Fm-3m YH2(111) on P4/mmm MnIr(110) / r2SCAN+rVV10 / work of separation 2.74 J/m² / shortest distance across 1.70 Å / contact potential -1.96 eV
hexagonal WS₂(0001) on top of foordite SnNb₂O₆(100) / r2SCAN+rVV10 / work of separation 0.22 J/m² / shortest distance across 3.42 Å / interface dipole 0.12 eV